Computed values

## BaSrI2Cl2 (R3m)
rev-vdW-DF2 results
remark: doubtful: the cell and its end members may not have kept one structure
BaSrCl<sub>4</sub>–BaSrI<sub>4</sub> mixing energy (R-3m endmembers as reference): 66.27 meV per atom